{"compound": "HfTa2Fe3", "space_group": "P4/mmm", "method": "r²SCAN", "V/N [Å3/atom]": 14.7}